DFT results

Task: estimate the DFT-HSE06 result for Ag on Si's site in diamond cubic Si (space group Fd-3m) (charge -1, spin 1, about C3v symmetry, nucleus: Si with 4 Si at 2.35 to 2.36 Å, 3.85 Å from the atom with the most spin, mean of 6 alike) (remark: the ground state is unsure; the isotropic part lacks core polarization).
Answer: ²⁹Si principal hyperfine coupling constant (smallest in magnitude) -3.55 MHz, median-magnitude eigenvalue of A(²⁹Si) -4.04 MHz and ²⁹Si HF tensor principal value Aii (largest in magnitude) -9.04 MHz